## O6 Ru1 Ti1 Y1 (Pna21), double counting: following, bands: r2scan, kelvin: 600, wavelength: 633
r2SCAN+DMFT at 600 K with no U on the anions, paramagnetic, from the conductivity under 0.5 eV results
remark: as a metal, which may be false
plasma energy of the conductivity under 0.5 eV by DMFT: 1.09 eV

## Li3 Mn5 Te8 (P-4m2), double counting: fixed, bands: r2scan, kelvin: 600, wavelength: 5000
r2SCAN+DMFT at 600 K with no U on the anions and a fixed double counting, paramagnetic, from the conductivity under 0.5 eV results
plasma energy of the conductivity under 0.5 eV by DMFT: 2.09 eV

## Sc2TiN3 (I4/mmm), double counting: following, bands: r2scan, kelvin: 600, wavelength: 633
r2SCAN+DMFT at 600 K with no U on the anions, paramagnetic, from the conductivity under 0.5 eV results
plasma energy of the conductivity under 0.5 eV by DMFT: 4.80 eV

## Ca2 Ni1 O6 Sb1 (P-1), double counting: following, bands: r2scan, kelvin: 600, wavelength: 633
r2SCAN+DMFT at 600 K with no U on the anions, paramagnetic, from the conductivity under 0.5 eV results
remark: as a metal, which may be false
plasma energy of the conductivity under 0.5 eV by DMFT: 0.64 eV

## rutile-type osmium dioxide, double counting: following, kelvin: 600, wavelength: 633
r2SCAN+DMFT at 600 K with no U on the anions, paramagnetic, from the conductivity under 0.5 eV results
plasma energy of the conductivity under 0.5 eV by DMFT: 3.94 eV

## Mn1 Ta1 (Pm-3m), double counting: fixed, bands: r2scan, kelvin: 600, wavelength: 5000
r2SCAN+DMFT at 600 K with a fixed double counting, paramagnetic, from the conductivity under 0.5 eV results
plasma energy of the conductivity under 0.5 eV by DMFT: 4.50 eV

## As2 Fe2 Na1 (I4/mmm), double counting: fixed, bands: r2scan, kelvin: 600, wavelength: 5000
r2SCAN+DMFT at 600 K with no U on the anions and a fixed double counting, paramagnetic, from the conductivity under 0.5 eV results
plasma energy of the conductivity under 0.5 eV by DMFT: 2.63 eV

## ordered Hf1.5Ti2.5N5 (C2/m), double counting: following, bands: r2scan, kelvin: 600, wavelength: 5000
r2SCAN+DMFT at 600 K with no U on the anions, paramagnetic, from the conductivity under 0.5 eV results
plasma energy of the conductivity under 0.5 eV by DMFT: 2.90 eV

## Co1 Mn2 Sn1 (Imm2)
r2SCAN+DMFT at 600 K with a fixed double counting, paramagnetic, from the conductivity under 0.5 eV results
plasma energy of the conductivity under 0.5 eV by DMFT: 3.45 eV

## As4 Co4 K3 (I-43m), double counting: fixed, bands: r2scan, kelvin: 600, wavelength: 5000
r2SCAN+DMFT at 600 K with no U on the anions and a fixed double counting, paramagnetic, from the conductivity under 0.5 eV results
plasma energy of the conductivity under 0.5 eV by DMFT: 2.97 eV

## Ga1 O6 Ru1 Y2 (P21/c), double counting: following, bands: r2scan, kelvin: 600, wavelength: 633
r2SCAN+DMFT at 600 K with no U on the anions, paramagnetic, from the conductivity under 0.5 eV results
remark: as a metal, which may be false
plasma energy of the conductivity under 0.5 eV by DMFT: 0.37 eV

## Al1 Ni1 Si1 (F-43m), double counting: fixed, kelvin: 600, wavelength: 800
r2SCAN+DMFT at 600 K with a fixed double counting, paramagnetic, from the conductivity under 0.5 eV results
plasma energy of the conductivity under 0.5 eV by DMFT: 7.33 eV

## Cu3NiO6 (Cmmm)
r2SCAN+DMFT at 600 K with no U on the anions, paramagnetic, from the conductivity under 0.5 eV results
plasma energy of the conductivity under 0.5 eV by DMFT: 3.84 eV

## Fe3 Pt7 (C2/m)
r2SCAN+DMFT at 600 K with a fixed double counting, paramagnetic, from the conductivity under 0.5 eV results
plasma energy of the conductivity under 0.5 eV by DMFT: 5.57 eV

## vanadium monoxide (C2/m)
r2SCAN+DMFT at 600 K with no U on the anions, paramagnetic, from the conductivity under 0.5 eV results
plasma energy of the conductivity under 0.5 eV by DMFT: 3.03 eV

## rutile tantalum dioxide, double counting: following, kelvin: 600, wavelength: 633
r2SCAN+DMFT at 600 K with no U on the anions, paramagnetic, from the conductivity under 0.5 eV results
plasma energy of the conductivity under 0.5 eV by DMFT: 4.62 eV